First-principles data

MACE-MPA-0+D3(BJ) (machine-learned potential) gives InAl2As3 (C222) (+1.6% uniaxial strain along [010]) a volume per atom of 24.6 Å^3/atom. SCAN gives Nb2S5 (Cmmm, orthorhombic) a calculated Eg of 0.00 eV. PET-OMat-S+D3(BJ) (machine-learned potential) gives SrAlGeH (P3m1) a heat of formation of -0.55 eV per atom. MACE-MPA-0 (machine-learned potential) gives TaW2 (Fmmm, orthorhombic) (+2.4% biaxial strain in the (001) plane) a volume per atom of 17.2 Å^3/atom. r2SCAN+rVV10 gives Al2B4N3As3 (Amm2, orthorhombic) (on the lattice of Al2B4N3P3) an average electron effective mass of 0.60 mₑ. DFT (LDA) predicts that ScIn2BN4 (C2/m, monoclinic) (remark: doubtful: it includes the strain energy of another functional's geometry) has a heat of formation of -0.20 eV per atom. DFT-r2SCAN gives CaNiV3O10 (P-1, triclinic) a magnetic moment of 0.20 μB per atom. MACE-MPA-0 (machine-learned potential) gives Mg6CdZnO8 (Cmmm, orthorhombic) a heat of formation of -2.41 eV per atom. r2SCAN+D4 gives As2AlB3N6 (P3m1, trigonal) (at 2 GPa) an electronic density of states near the Fermi level (within about 0.4 eV) of 0.176 states/eV per atom. LAK predicts that Ag3In3GaSb (Pm, monoclinic) (on the lattice of Ag3In3SnSb) has an electronic density of states near the Fermi level (within about 0.2 eV) of 0.301 states/eV per atom. PET-OMAD-S (machine-learned potential) gives Cu2TlInSe4 (I-4, tetragonal) a Voigt–Reuss–Hill shear modulus of 18.87 GPa, an isotropic Young's modulus in the Voigt–Reuss–Hill (VRH) scheme of 51.00 GPa, a C11 of 70.30 GPa, a C12 of 49.90 GPa, a C13 of 50.81 GPa and a C33 of 72.71 GPa. SevenNet-l3i5 (machine-learned potential) predicts that wurtzite AlN (-1.5% uniaxial strain along [11-20]) has an E_strain of 2.311 meV/atom and a uniaxial stress σ (positive in tension) of -4.692 GPa.